First-principles data

crystal & space group & system & theory & remark & isotropic ²⁹Si hyperfine parameter A$_{iso}$ [MHz] & anisotropic HF interaction constant b for ²⁹Si (defined by A∥ = a + 2b) [MHz] \\
\hline
diamond cubic Si & #227 & Ge$_\text{Si}$–C$_\text{i}$ pair, charge -1, spin 1/2, about Cs symmetry, nucleus: Si with 4 Si at 2.37 to 2.44 Å, 3.37 Å from the atom with the most spin & r²SCAN on HSE06 geometries & the isotropic part lacks core polarization & -56.5 & 2.73 \\
4H-SiC & P63mc & W on Si's site, 4H polytype, charge -1, spin 3/2, on the hexagonal site of Si, about C3v symmetry, nucleus: Si with 4 C at 1.85 to 1.90 Å, 3.11 Å from the atom with the most spin, mean of 6 alike & r²SCAN on HSE06 geometries & the isotropic part lacks core polarization & -18.8 & -0.93 \\
alpha-quartz SiO$_2$ & #154 & Pt$_\text{Si}$, charge 0, spin 1, about C2 symmetry, nucleus: Si with 4 O at 1.60 to 1.62 Å, 3.3 Å from the atom with the most spin, mean of 2 alike & PBEsol on HSE06 geometries & the isotropic part lacks core polarization & 2.98 & -0.45 \\
β-Si$_3$N$_4$ & - & Al$_\text{Si}$–V$_\text{N}$ pair, charge +1, spin 1/2, on the N site with 3 Si at a mean 1.73 Å, about Cs symmetry, nucleus: Si with 4 N at 1.72 to 1.76 Å, 2.97 Å from the atom with the most spin, mean of 2 alike & PBEsol on HSE06 geometries & this charge is never the stable one; the isotropic part lacks core polarization & -8.05 & -0.40 \\